Simulation summary

Compound & Symmetry & System & Theory & Remark & Result \\
\hline
La3YBi4 & Cmmm & - & HSE06 & - & cell volume per atom 35 A^3/atom \\
potassium iridium selenide KIrSe2 & R-3m & - & r2SCAN & doubtful: two programs disagree under PBEsol & mean κ_lat (T = 300 K) 6.652 W m-1 K-1; κL (⊥ c, 300 K) 8.788 W m-1 K-1; lattice contribution to the c-axis thermal conductivity at room temperature 2.380 W m-1 K-1; Tr(κL)/3 at room temperature with zero isotopic mass variance 6.770 W m-1 K-1 \\
intermetallic CoPdAu2In & P3m1 & - & WC & not the ground state & mean density of states in a window of roughly ±0.2 eV centred on EF 0.981 states/eV per atom; spin polarisation of the electronic states near the Fermi level -62.96 %; maximum spin magnetic moment on a single atom 1.914 Bohr magnetons \\
cesium scandium sulfide CsScS2 & P6_3/mmc & -1.5% strain applied along the [1-100] axis & rVV10 & without LO-TO splitting & highest optical phonon frequency at Γ 352 1/cm \\
ordered Ga0.2Al0.8As & I-4m2 & - & GFN1-xTB (tight binding) & without LO-TO splitting & highest optical phonon frequency at Γ 369 1/cm \\
intermetallic Hf6Nb2CrIn3 & Cmmm & - & optPBE-vdW & - & mean density of states in a window of roughly ±0.4 eV centred on EF 0.901 states/eV per atom \\
Hg4 Se2 Te3 Zn1 & R3m & (11-20) plane strained biaxially by -2% & Stillinger-Weber (force field) & - & cell volume per atom 29 A^3/atom \\
TiAuAl & Immm & - & SCAN & doubtful: it includes the strain energy of another functional's geometry & enthalpy of formation -0.7 eV/atom \\
barium scandium copper germanide BaScCu2Ge2 & P-3m1 & - & HSE12+SOC & - & calculated band gap 0.0 eV \\
Cl2 H1 Rb1 & I4/mcm & - & HSE06+BSE & - & ground-state direct-exciton binding energy 0.993 eV; spectral position of the lowest-energy bright exciton 5.752 eV; index of refraction at 589 nm (excitons included) 1.757 \\
BaIn2 & P6/mmm & - & PBEsol & - & compression modulus 31 GPa \\
intermetallic LuZr3 & P4/mmm & - & HSE06 & without LO-TO splitting & highest optical phonon frequency at Γ 177 1/cm \\
Ag1 Mg1 Na1 S4 Sn1 & I-4 & - & PBEsol & - & cell volume per atom 24 A^3/atom \\
Mg3 O2 S2 Zn1 & C2 & - & r2SCAN & - & maximum zone-centre vibrational frequency of the computational cell 514.8 1/cm; Zn2OS–Mg2OS mixing energy (I-42d endmembers as reference) -1.459 meV per atom \\
ordered MgSe0.5Te0.5 & R-3m & +0.5% strain applied along the [1-100] axis & HSE06 & - & cell volume per atom 23 A^3/atom \\
strontium niobium oxide Sr2NbO4 & I4/mmm & - & MACE-MPA-0 (machine-learned potential) & without LO-TO splitting & highest optical phonon frequency at Γ 556 1/cm \\
nickel silver antimonide Ni4AgSb & C2/m & - & LDA & - & enthalpy of formation 0.1 eV/atom \\
barium strontium manganese oxide Ba2SrMn2O8 & R-3m & (0001) plane strained biaxially by +1.5% & HSE06 & - & net magnetization 0.3 μB per atom \\
gold bismuth selenide Au3BiSe4 & C2/m & - & PBEsol & - & mean density of states in a window of roughly ±0.2 eV centred on EF 0.286 states/eV per atom \\
Al2 As1 Ga1 P2 & I-4m2 & +1.5% strain applied along the [110] axis & PBEsol+D3 & - & E_strained − E_unstrained 1.192 meV per atom; uniaxial normal stress (compression negative) 1.244 GPa \\
indium gallium aluminum nitride InGaAl2N4 & P-42m & (001) plane strained biaxially by +2% & HSE06 & - & calculated band gap 3.1 eV \\
intermetallic ZnZr & P-3m1 & - & HSE06 & - & calculated band gap 0.0 eV \\
SnGe7C2 & I-4m2 & +1% biaxial strain in the (100) plane & r2SCAN & - & unit-cell parameter c 27.84 Å; crystallographic density Dx 5.580 g/cc; mean nearest-neighbour distance 2.264 Å; minimum first-shell coordination distance d_min of Sn 2.608 Å; distance from Sn to its farthest first-shell neighbor 2.613 Å; strain perpendicular to the (100) plane -0.697 % \\
Ge1 La4 Ru4 Si3 & I4mm & - & r2SCAN & - & wavenumber of the lowest-lying optical phonon at the Brillouin zone centre (negative if imaginary) 84.93 1/cm \\
SrCu3O4 & Cmmm & -1% uniaxial strain along [010] & HSE06 & doubtful & net magnetization 0.1 μB per atom \\
Ca3MgO & Pm-3m & - & LDA & - & cell volume per atom 23 A^3/atom \\
Ag1 In2 P1 Se2 & I-4m2 & biaxially strained by +1% in the (001) plane, cell otherwise fixed & PET-MAD-S 1.6 (machine-learned potential) & - & wavenumber of the lowest-lying optical phonon at the Brillouin zone centre (negative if imaginary) 33.17 1/cm \\
La3Y3Zn3AlSn2 & Imm2 & - & MACE-MPA-0 (machine-learned potential) & - & isotropic shear modulus μ (Hill approximation) 19.06 GPa; isotropic Young's modulus in the Voigt–Reuss–Hill (VRH) scheme 51.16 GPa; Poisson's ratio (Hill) 0.342; isotropic aggregate VP 3.640 km s⁻¹; S-wave velocity of the polycrystalline material 1.784 km s⁻¹; Debye temperature from elastic wave velocities 200.3 K \\
Ca3 S1 Te2 & I4/mmm & - & SCAN+rVV10 & - & hole conductivity effective mass (directional harmonic mean) 0.362 m_0 \\
V2B3 & Cmcm & -2% biaxial strain in the (001) plane & PBEsol & - & mean density of states in a window of roughly ±0.2 eV centred on EF 0.373 states/eV per atom; E_strained − E_unstrained 14.82 meV per atom; average in-plane stress (tensile positive) -15.22 GPa \\
chromium aluminum carbide Cr8Al3C & P422 & - & r2SCAN & - & wavenumber of the lowest-lying optical phonon at the Brillouin zone centre (negative if imaginary) 78.20 1/cm \\
As1 Ga1 In1 Sb1 & P3m1 & - & r2SCAN & - & crystallographic density Dx 5.508 g/cc; mean nearest-neighbour distance 2.603 Å; a-axis length 4.328 Å; unit-cell parameter c 21.26 Å; mean distance d_avg of the 4 nearest atoms from the In site 2.703 Å \\